CaF6HgZn (Imm2, #44) | r²SCAN | heat of formation: -2.74 eV per atom